{"compound": "hexagonal InFeO3", "space_group": "P63/mmc, No. 194", "method": "spin-polarised G0W0 from HSE06 (with PBEsol+U's spin-orbit coupling added)", "conduction-band-edge exchange splitting ΔEex (G₀W₀/HSE06 + SOC) [eV]": 0.00, "Eg (HSE06+G0W0+SOC) [eV]": 3.85, "HSE06+G0W0+SOC energy of the lowest empty d level relative to the conduction band minimum [eV]": 0.00}
{"compound": "V2ZrO6", "space_group": "Cm, No. 8", "method": "spin-polarised G0W0 from HSE06 (with r2SCAN+U's spin-orbit coupling added)", "conduction-band-edge exchange splitting ΔEex (G₀W₀/HSE06 + SOC) [eV]": 0.00, "Eg (HSE06+G0W0+SOC) [eV]": 2.93, "HSE06+G0W0+SOC energy of the lowest empty d level relative to the conduction band minimum [eV]": 0.00}
{"compound": "ZnVP2S6", "space_group": "C2", "method": "spin-polarised G0W0 from HSE06 (with r2SCAN+U's spin-orbit coupling added)", "conduction-band-edge exchange splitting ΔEex (G₀W₀/HSE06 + SOC) [eV]": 0.00, "Eg (HSE06+G0W0+SOC) [eV]": 2.96, "HSE06+G0W0+SOC energy of the lowest empty d level relative to the conduction band minimum [eV]": 0.77}
{"compound": "InCu3O6", "space_group": "Cmmm, No. 65", "method": "spin-polarised G0W0 from HSE06 (with r2SCAN+U's spin-orbit coupling added)", "conduction-band-edge exchange splitting ΔEex (G₀W₀/HSE06 + SOC) [eV]": 0.00, "Eg (HSE06+G0W0+SOC) [eV]": 2.16, "HSE06+G0W0+SOC energy of the lowest empty d level relative to the conduction band minimum [eV]": 0.00}
{"compound": "NiMg3O4", "space_group": "Pm-3m, No. 221", "method": "spin-polarised G0W0 from HSE06 (with r2SCAN+U's spin-orbit coupling added)", "conduction-band-edge exchange splitting ΔEex (G₀W₀/HSE06 + SOC) [eV]": 0.00, "Eg (HSE06+G0W0+SOC) [eV]": 6.25, "HSE06+G0W0+SOC energy of the lowest empty d level relative to the conduction band minimum [eV]": 0.00}
{"compound": "tetragonal cupric chromite", "space_group": "I41/amd, No. 141", "method": "spin-polarised G0W0 from HSE06 (with r2SCAN+U's spin-orbit coupling added)", "conduction-band-edge exchange splitting ΔEex (G₀W₀/HSE06 + SOC) [eV]": 1.60, "Eg (HSE06+G0W0+SOC) [eV]": 2.69, "HSE06+G0W0+SOC energy of the lowest empty d level relative to the conduction band minimum [eV]": 0.00}
{"compound": "VMnO4", "space_group": "Imma, No. 74", "method": "spin-polarised G0W0 from HSE06 (with PBEsol+U's spin-orbit coupling added)", "conduction-band-edge exchange splitting ΔEex (G₀W₀/HSE06 + SOC) [eV]": 0.00, "Eg (HSE06+G0W0+SOC) [eV]": 3.02, "HSE06+G0W0+SOC energy of the lowest empty d level relative to the conduction band minimum [eV]": 0.00}
{"compound": "VCa2O3", "space_group": "P-3m1, No. 164", "method": "spin-polarised G0W0 from HSE06 (with r2SCAN+U's spin-orbit coupling added)", "conduction-band-edge exchange splitting ΔEex (G₀W₀/HSE06 + SOC) [eV]": 0.00, "Eg (HSE06+G0W0+SOC) [eV]": 3.93, "HSE06+G0W0+SOC energy of the lowest empty d level relative to the conduction band minimum [eV]": 0.00}